Calculated properties

Cd2Hg4SeS5 (P1) / hybrid DFT (HSE06) / theoretical energy band gap: 0.8 eV
AgF2, thin (010)-oriented layer, about 11 Å thick, with Br for the outermost F / hybrid DFT (HSE06) / theoretical energy band gap: 0.0 eV
Cd2Hg3Se2S3 (Cm) / sX-LDA / theoretical energy band gap: 0.2 eV
La2FeGe4 (Amm2), (110) slab, 7.6 Å film / hybrid DFT (HSE06) / theoretical energy band gap: 0.0 eV
Hf2TiSe4Te2 (C2/m), nanosheet, 2 layers / optB86b-vdW / theoretical energy band gap: 0.0 eV
CaIn3Bi2 (C2/c), (001) surface, 13.4 Å film / DFT (PBEsol) / theoretical energy band gap: 0.0 eV
Ca6Sc2N2Bi3Sb (C2) / DFT (r2SCAN) (remark: doubtful: the gap is so narrow that the bands may be crossed or inverted) / theoretical energy band gap: 0.0 eV
InAlSe2 (R3m), (11-20) slab, 7.4 Å film / HISS / theoretical energy band gap: 1.5 eV